Compound, Case, Method, Remark, "pre-reaction co-adsorption energy of both molecules, negative for binding [eV]", Energy change on going from the separated reactants to the separated products [eV], "Energy of the separated products relative to the separated reactants, at the best site found [eV]"
SiO2(101) surface (α-cristobalite) bearing 4.9 OH/nm² as single silanols, "reaction O-MoOCl3* + H2O + H2O → O-MoOCl2(OH)* + HCl + H2O (co-reactant's ligand exchange; following O-H* + MoOCl4 → O-MoOCl3* + HCl; the grafted Mo is bonded to one O of the surface), in-plane supercell area 1.63 nm²", rev-vdW-DF2//r2SCAN+rVV10, not checked against measurements, -1.42, 0.22, -0.11